DFT results

(01-15)-oriented rhombohedral Zr5Al2C3 surface (R-3m) | DFT-r2SCAN | surface energy 1.94 J/m²
(110)-oriented A15 Mo3Al surface (Pm-3n) | DFT-r2SCAN | surface energy 3.05 J/m²
(231)-oriented tetragonal MnPd4 surface (I4/m) | DFT-r2SCAN | surface energy 1.70 J/m²
(120)-oriented orthorhombic Ba2ZnAs2 surface (Ibam) | DFT-r2SCAN | surface energy 0.51 J/m²
Ga7AlN8 (P3m1), (10-10) surface | DFT-r2SCAN | surface energy 1.89 J/m²
(110)-oriented orthorhombic Mg2ZnTe3 surface (Cmc21) | DFT-r2SCAN | surface energy 0.30 J/m²
(210)-oriented cubic Zr4Os2N surface (Fd-3m) | DFT-r2SCAN | surface energy 2.36 J/m²
ZrNF (P21/c), (100) surface | DFT-r2SCAN | surface energy 0.82 J/m²
(0001)-oriented rhombohedral MnFe3Si4 surface (R3) | DFT-r2SCAN | surface energy 2.13 J/m²
Co2NiGe2 (Pmma), (211) surface | DFT-r2SCAN | surface energy 1.76 J/m²
(116)-oriented tetragonal ZrNi2Al5 surface (I4/mmm), no spin | r2SCAN+rVV10 | surface energy 2.04 J/m²
WCo3 (P-6m2), (11-23) surface | DFT-r2SCAN (remark: perhaps lowered by a distortion) | surface energy 2.21 J/m²
K3AuSn4 (Pmmn), (100) surface | r2SCAN+rVV10 | surface energy 0.35 J/m²
(10-10)-oriented hexagonal LiRu6P4 surface (P-6m2) | DFT-r2SCAN | surface energy 2.07 J/m²
NiRhB (Pnma), (010) surface, no spin | DFT-r2SCAN | surface energy 2.47 J/m²
(101)-oriented tetragonal YRhGa3Ge surface (I4mm) | DFT-r2SCAN | surface energy 1.17 J/m²